* Cs3LiSc2Cl9 in P-3m1: HSE06 calculated spin-resolved band gap (one channel) 5.70 eV
* orthorhombic Sn4 Sr3 Zn4 in Immm: r2SCAN free-carrier plasma energy without interband screening 3.66 eV, lowest principal unscreened plasma frequency 2.00 eV, lowest-energy plasmon 11.50 eV, Q_LSP (−ε′/ε″) at 633 nm 0.06, percentage of solar radiation absorbed by an opaque slab 45 %, daylight transmittance of a 10 nm film 28 %
* Ag2HfS3 in Cmce: r2SCAN shear modulus G 22.4 GPa, Young's modulus E 61.3 GPa, negative ratio of transverse to axial strain 0.37, volumetric mass density 6.68 g/cc, bulk modulus (K) 76.2 GPa, A^U 0.93
* monoclinic Cs6 Fe2 O5 in Cm: r²SCAN+U+rVV10 Pugh's ductility index (B/G) 3.33, P-wave velocity V_P 3.03 km s⁻¹, S-wave velocity V_S 1.40 km s⁻¹, mean acoustic wave velocity 1.58 km s⁻¹, Debye characteristic temperature 161 K, minimum phonon thermal conductivity 0.38 W/(m K)